With PBEsol, we obtain for Na2HgSnSSe3 in Cm a formation enthalpy of -0.60 eV atom⁻¹.
With vdW-DF3-opt2, we obtain for the niobium tungsten silicide NbWSi in Fmmm a volume per atom of 15.3 Å^3/atom.
Calculations on ordered In$_{0.8}$Al$_{0.2}$As in R3m with MACE-MPA-0 (machine-learned potential) yield an incompressibility of 55 GPa.
With AM05, we obtain for Ca2Pd3In in R-3m (remark: doubtful: it includes the strain energy of another functional's geometry) a formation enthalpy of -0.69 eV atom⁻¹.